First-principles data

Q: What does DFT (PBE) give for TaPb2SiGe4 (P-42m) (remark: doubtful: the cell and its end members may not have kept one structure)?
A: The enthalpy of mixing ΔH_mix from the P-43m end members Pb3SiGe4 and Ta3SiGe4 is 18.72 meV atom⁻¹.